Simulation summary

IrPt7 in Cmmm, #65, In dopant on an Ir site, site fraction 1/4 / GGA-PBE (remark: doubtful: it includes the strain energy of another functional's geometry) / energy of substitution: -1.45 eV
SnZnSeTe in P3m1, #156, Al dopant on a Sn site (3-fold site), site fraction 1/8 / rev-vdW-DF2 / energy of substitution: -0.04 eV
YSi2NbO8 in I-4, N substituting for O (site 1 of 2), 1 in 16 / GGA-PBEsol / energy of substitution: 4.69 eV
La4BiSb3 in Pm-3m, Te substituting for Bi, 1 in 4 / MACE-MPA-0 (machine-learned potential) / energy of substitution: -1.56 eV
Mg2SnSiN4 in I-4, #82, Cu dopant on a Mg site (site 1 of 2), site fraction 1/8 / BLYP (remark: doubtful: it includes the strain energy of another functional's geometry) / energy of substitution: 3.63 eV
Au2BrI in Amm2, #38, Te dopant on a Br site, site fraction 1/8 / PET-OMAD-S (machine-learned potential) (remark: doubtful: it includes the strain energy of another functional's geometry) / energy of substitution: 0.77 eV
AlB2N3 in I-4m2, #119, Ge dopant on an Al site, site fraction 1/5 / SCAN (remark: doubtful: it includes the strain energy of another functional's geometry) / energy of substitution: 5.84 eV
Ga3NPAs in P3m1, #156, S dopant on a P site, site fraction 1/4 / AM05 (remark: doubtful: it includes the strain energy of another functional's geometry) / energy of substitution: -0.39 eV
beta-Si3N4 in P63/m, Ce substituting for Si, 1 in 12 / PET-OMat-S (machine-learned potential) / energy of substitution: 2.67 eV
AlCu in R-3m, #166, Ir dopant on an Al site, site fraction 1/16 / MACE-MPA-0 (machine-learned potential) / energy of substitution: -1.22 eV
paraelectric antimony sulfoiodide, Te dopant on an I site, site fraction 1/8 / LDA (remark: doubtful: it includes the strain energy of another functional's geometry) / energy of substitution: 2.03 eV
CSi7 in P-4m2, P substituting for C, 1 in 4 / GGA-PBEsol (remark: doubtful) / energy of substitution: -2.13 eV
TiTaAl6 in P4/mmm, Pb substituting for Al (next to 8 Al and 4 Ta), 1 in 24 / vdW-DF-cx (remark: doubtful: it includes the strain energy of another functional's geometry) / energy of substitution: 2.19 eV
GeSiO4 in I-4, #82, Ga dopant on a Ge site, site fraction 1/5 / BLYP+D3(BJ) (remark: doubtful: it includes the strain energy of another functional's geometry) / energy of substitution: 1.60 eV
Pb4SnSe5 in C2/m, #12, Au dopant on a Pb site (site 1 of 2), site fraction 1/12 / GGA-PBEsol / energy of substitution: 1.86 eV
Au2CuSn3 in P-3m1, Pb substituting for Sn (site 1 of 3), 1 in 18 / GGA-PBEsol / energy of substitution: 0.40 eV
Si2GeN4 in P21/m, S substituting for N (site 2 of 4), 1 in 16 / MACE-MPA-0+D3(BJ) (machine-learned potential) / energy of substitution: 2.46 eV
orthorhombic germanium monosulfide in Pnma, #62, N dopant on a S site, site fraction 1/16 / rev-vdW-DF2 / energy of substitution: 2.07 eV
Ba4Nb2O9 in P6_3/m, #176, K dopant on a Ba site (site 3 of 3), site fraction 1/8 / GGA-PBEsol (remark: doubtful) / energy of substitution: 4.28 eV
layered hexagonal aluminum nitride, Ge dopant on an Al site, site fraction 1/16 / GGA-PBEsol (remark: doubtful: it includes the strain energy of another functional's geometry) / energy of substitution: 5.00 eV
Bi4S3Te3, P dopant on a S site (3-fold site) in a sheet, site fraction 1/6 / GGA-PBE / energy of substitution: 1.77 eV
HfSiC2 in P3m1, #156, Ga dopant on a Si site (site 3 of 3), site fraction 1/9 / PET-OMat-S+D3(BJ) (machine-learned potential) / energy of substitution: 1.42 eV
Ti4Si3Ge in Fmmm, #69, Zr dopant on a Ti site (site 2 of 2), site fraction 1/16 / GGA-PBEsol / energy of substitution: 0.12 eV
Cd2SeTe in P3m1, Sb substituting for Se, 1 in 9 / LAK (remark: doubtful: it includes the strain energy of another functional's geometry) / energy of substitution: 2.26 eV